Computed values

| Crystal | System | Functional | Remark | Core-level C 1s binding energy (from the vacuum level of the adsorbate-free surface, calibrated to one measured line) [eV] |
|---|---|---|---|---|
| a-HfO₂ (6.7 OH/nm²) | C atom (bonded to 3 H and N) of intact adsorbed MeNH2, adsorbate coverage of 0.84 per nm² | HSE06 ΔSCF on r2SCAN+rVV10 geometries | its lab check passed, but had no case like this; one small patch, and a learned potential made the glass | 290.88 |
| clean a-Al₂O₃ slab | C atom (bonded to 3 H, and to Al of the surface) of intact adsorbed InMe3, adsorbate coverage of 0.90 per nm² | PBEsol ΔSCF on r2SCAN+rVV10 geometries | its lab check passed, but had no case like this; one small patch, and a learned potential made the glass; partly dissociated, with a bond stretched by over 18%; at best metastable, as a reacted form is lower | 289.35 |